α-cristobalite SiO2(101) surface with 4.9 single silanol groups/nm², reaction Ga-O-H* + AlMe3 → Ga-O-AlMe2* + CH4 (next cycle's ligand exchange; following O-H* + GaMe3 → O-GaMe2* + CH4 and then O-GaMe2* + H2O → O-GaMe(OH)* + CH4 and then O-GaMe(OH)* + H2O → O-Ga(OH)2* + CH4; the grafted Ga is bonded to one O and one OH of the surface), 1.63 nm² supercell by RPBE//r²SCAN+rVV10 (remark: r2SCAN+rVV10 missed its lab check on barriers; the starting surface has a lower form) => activation barrier (from the adsorbed state) 0.66 eV, transition-state energy (relative to the separated reactants) 0.09 eV, reverse barrier (from the adsorbed products) 1.46 eV
Si(100)-(2×1):H,OH in which every dimer carries one OH and one H and every OH sits on the same side of the row, etch step (*Si)2(*SiH)Si(OH) + HF(g) + HF(g) → (*Si)2SiF(OH) + *SiH2 + HF(g) (HF breaking the Si-Si dimer bond, with a second HF as the proton's relay), 1.18 nm² surface cell by r²SCAN+rVV10 (remark: this method missed its lab check on barriers; a higher saddle may lie on the way; the surface is metastable, as it has a lower form) => activation barrier (from the adsorbed state) 1.93 eV, transition-state energy (relative to the separated reactants) 0.44 eV, reverse barrier (from the adsorbed products) 2.43 eV